* H$_2$S/Ir(111), clean surface, coverage 0.98 × 10¹⁴ cm⁻², molecular state: r²SCAN+rVV10 (remark: at best metastable, as a reacted form is lower in r2SCAN+rVV10) shortest S(adsorbate)-Ir(surface) bond length 2.32 Å, largest change in S-H bond length on adsorption 0.015 Å